Computed values

Cu3SbTe4 in I-42m, Ag substituting for Cu (site 2 of 2), 1 in 12 | HISS | density of states N(E) averaged over approximately E_F ± 0.4 eV: 0.131 states/eV per atom
Mo₃B₂ in P4/mbm, no. 127, Sc_Mo (6-fold site), substituted fraction x = 1/18 | r²SCAN | density of states N(E) averaged over approximately E_F ± 0.4 eV: 0.461 states/eV per atom
Sm₃AlC in Pm3̄m, no. 221, Si_Al, substituted fraction x = 1/8 | HSE | density of states N(E) averaged over approximately E_F ± 0.4 eV: 0.501 states/eV per atom | electron spin polarization in an energy window around E_F: 19.66 % | net magnetic moment of the simulation cell (spin only): 122.7 μB | largest single-site spin moment (m_max): 5.025 μB
CaCuO2 in Cmcm | r2SCAN+D3(BJ) | density of states N(E) averaged over approximately E_F ± 0.4 eV: 0.172 states/eV per atom
Zr₅AlPb₂ in I4/mcm, no. 140 | r2SCAN+rVV10 | density of states N(E) averaged over approximately E_F ± 0.4 eV: 0.882 states/eV per atom
Au₃InSbBi in P2₁/m, no. 11 | HSE | density of states N(E) averaged over approximately E_F ± 0.4 eV: 0.364 states/eV per atom
TaNbRh6Co6Al2 in Imm2 | SOGGA11 | density of states N(E) averaged over approximately E_F ± 0.4 eV: 1.191 states/eV per atom
Zr5ZnSn3 in P63/mcm, Al substituting for Zn, 1 in 4 | HSE | density of states N(E) averaged over approximately E_F ± 0.4 eV: 0.550 states/eV per atom
CrSi in P4/nmm, no. 129, neutral Cr_Si, 32 atoms per supercell | GGA-PBEsol | density of states N(E) averaged over approximately E_F ± 0.4 eV: 0.595 states/eV per atom | electron spin polarization in an energy window around E_F: 3.33 % | net magnetic moment of the simulation cell (spin only): 0.640 μB | largest single-site spin moment (m_max): 0.512 μB
ScZrPSe in R3m, neutral Se interstitial, 52-atom cell | SCAN+rVV10 | density of states N(E) averaged over approximately E_F ± 0.4 eV: 0.344 states/eV per atom
Ni₄AgIn in F4̄3m, no. 216, Au_Ag, substituted fraction x = 1/4 | r2SCAN+SOC (remark: not the ground state; doubtful) | density of states N(E) averaged over approximately E_F ± 0.4 eV: 0.997 states/eV per atom
Sc3Zr5N8 in R-3m, C substituting for N (next to 3 Sc and 3 Zr), 1 in 16 | GGA-PBEsol | density of states N(E) averaged over approximately E_F ± 0.4 eV: 0.251 states/eV per atom